DFT results

Calculations on a sheet of SnPt2Se6 with PBEsol yield an E_vac − E_CBM of 4.4 eV.
Calculations on a sheet of rubidium fluoride with HSE06@PBE yield an E_vac − E_CBM of 0.7 eV.
With WC, we obtain for a sheet of Bi2SeTe2 (remark: doubtful) an E_vac − E_CBM of 4.9 eV.
Calculations on a sheet of LaOBiS2 (+1% biaxial strain in its plane) with RPBE yield an E_vac − E_CBM of 4.3 eV.
With r2SCAN, we obtain for a sheet of Al2SeS (isotropic in-plane strain of -1.5%) an E_vac − E_CBM of 4.0 eV.
Calculations on a sheet of BiSbTe3 with LAK (remark: doubtful) yield an E_vac − E_CBM of 4.2 eV.
Calculations on a sheet of MgSnS2 with HSE06 (remark: doubtful) yield an E_vac − E_CBM of 4.5 eV.
With HSE06@PBE, we obtain for a sheet of HZO an E_vac − E_CBM of 2.5 eV.
Calculations on a sheet of ZrSnS4 with LDA yield an E_vac − E_CBM of 6.5 eV.
With PBE, we obtain for a sheet of cadmium iodide an E_vac − E_CBM of 3.9 eV.
With HSE06@PBE, we obtain for a sheet of MgZnPI (remark: doubtful) an E_vac − E_CBM of 1.9 eV.
With LDA, we obtain for a sheet of Sb4S3SeTe2 (uniaxially strained by +1% along a shortest lattice vector) (remark: doubtful) an E_vac − E_CBM of 4.7 eV.
Calculations on a sheet of indium monotelluride (isotropic in-plane strain of +0.5%) with PBEsol yield an E_vac − E_CBM of 3.9 eV.
Calculations on a sheet of gallium telluride (isotropic in-plane strain of +2%) with PBE yield an E_vac − E_CBM of 3.8 eV.
With PBE, we obtain for a sheet of Mo2SSe3 (ε = +3.2% along the shortest lattice translation, zero transverse strain) (remark: doubtful) an E_vac − E_CBM of 4.1 eV.
With rev-vdW-DF2, we obtain for a sheet of tungsten disulfide an E_vac − E_CBM of 4.0 eV.
With PBE, we obtain for a sheet of GeSb2Se2Te2 (isotropic in-plane strain of -1.5%) (remark: doubtful) an E_vac − E_CBM of 5.0 eV.
With PBEsol, we obtain for a sheet of BiAsS3 an E_vac − E_CBM of 4.5 eV.
Calculations on a sheet of Ga2SeS (uniaxially strained by -1% along a shortest lattice vector) with HSE06 (remark: doubtful) yield an E_vac − E_CBM of 3.4 eV.
With PBEsol, we obtain for a sheet of GeBi2S2Te2 (remark: doubtful) an E_vac − E_CBM of 5.2 eV.
With PBE, we obtain for a sheet of Ge2BiSb3Te8 (isotropic in-plane strain of +0.75%) (remark: doubtful) an E_vac − E_CBM of 4.4 eV.
Calculations on a sheet of Pb2SSe with LDA (remark: doubtful) yield an E_vac − E_CBM of 3.2 eV.
With HSE03, we obtain for a sheet of In2SeS (+2% biaxial strain in its plane) (remark: doubtful) an E_vac − E_CBM of 4.7 eV.
With PBEsol, we obtain for a sheet of PtZrSnSe6 an E_vac − E_CBM of 5.0 eV.